First-principles data

At the PBE level, Ti2TaBa3O9 [P4/mmm] ([110] axis strained uniaxially by +1%) (remark: doubtful) shows a largest local spin magnetic moment μ_spin of 0.241 μB.
At the PET-OMat-S (machine-learned potential) level, ordered Ta0.6Nb0.4C [C2/m] shows an E_form of -0.60 eV per atom.
According to r2SCAN, a two-dimensional structure of TiSSe (at the lattice parameters of SnSSe) (remark: doubtful) has an EA of 5.63 eV.
According to PBE, Zr2O3S [Pmm2] (-2% (001) biaxial strain) has a V/N of 16.7 Å3/atom.
According to PBEsol, anatase-type SnO2 has an εs of 9.6. When SnO2 (cassiterite, P42/mnm) is measured, the static permittivity is 13 (natural mineral grains).
According to PBEsol, NbCrN2 [R-3m] has a DOS within ~0.2 eV of EF of 0.511 states/eV per atom, a mean Fermi velocity ⟨vF⟩ of 4.883 10⁵ m/s, a spin polarisation in the vicinity of the Fermi level of 5.00 % and a largest local spin magnetic moment μ_spin of 1.784 μB.
According to PBEsol, NiCoB [Fmmm] (under an applied pressure of 16 GPa) has a unit-cell edge length a of 4.073 angstrom, a b-axis length of 6.838 angstrom, a unit cell dimension c of 6.874 angstrom, a theoretical density of 8.912 g/cm3, a ⟨dNN⟩ of 2.063 angstrom and a shortest B–neighbor distance in the first coordination shell of 2.036 angstrom.
According to LDA, In2Ga2Sb3F3 [R3] has a V/N of 21.2 Å3/atom.
According to PBEsol, pyrite-type CoSe2 ([111] axis strained uniaxially by +2%) has a DOS within ~0.4 eV of EF of 0.725 states/eV per atom, a strain energy per atom of 3.328 meV atom⁻¹ and an applied uniaxial stress (σ > 0 for tension) of 3.402 GPa.
At the PBE level, TaRuIrCo [Pmmm] shows a V/N of 14.0 Å3/atom.
According to r2SCAN+rVV10, InB2N3 [P63/mmc] has a DOS within ~0.4 eV of EF of 0.107 states/eV per atom.
According to LDA, NdB6 [Pm-3m] has a calculated band gap of 0.00 eV.